Calculations on SiHCl3 adsorbed on methylated a-SiO2 representing SiOCH, with surface densities of 2.8 nm⁻² for Si-CH3 and 1.4 nm⁻² for OH (supercell area of 1.45 nm²) with transition-state theory on optB88-vdW//r2SCAN+rVV10 (remark: not checked against measurements; one patch of a glass that a learned potential made; the slab may have a lower form) yield an Arrhenius activation energy E_a,des for desorption of the intact molecule, T = 250 °C of 0.54 eV, a log10[k_des,mol (s⁻¹)] at 150 °C of 9.5, a log10[k_des,mol (s⁻¹)] at 250 °C of 10.7, a log10[k_des,mol (s⁻¹)] at 350 °C of 11.6 and a log10[k_des,mol (s⁻¹)] at 450 °C of 12.1.
With CCSD(T)//ωB97X-D3(BJ), we obtain for the SeO + F⁺ + 2e⁻ channel in the electron ionization of gas-phase SeOF (remark: not checked against measurements) a thermodynamic threshold (T = 0 K) of 20.73 eV.
Calculations on one Mo atom on suspended single-layer 1T-PtS2 with a closest-spaced pair of V_S, one per face (in its adsorbed configuration) with r2SCAN+rVV10 (remark: this method missed its lab check) yield an atom-to-midplane distance of the sheet of 1.63 angstrom.
With transition-state theory on ωB97M-V//r2SCAN+rVV10, we obtain for the reaction OH* + Si(nBu)(OH)3 → C4H11O3Si* + H2O (Si(nBu)(OH)3 = butyltrihydroxysilane) on amorphous Al2O3 with 7.2 OH/nm² (surface cell area 1.11 nm², p = 10 Pa) (remark: not checked against measurements; one patch of a glass that a learned potential made; the slab has a lower form; with estimated vibrations) an Arrhenius activation energy for desorption of the gaseous product at 250 °C of 0.84 eV and a base-10 logarithm of the product desorption rate constant in s⁻¹ at 250 °C of 8.1.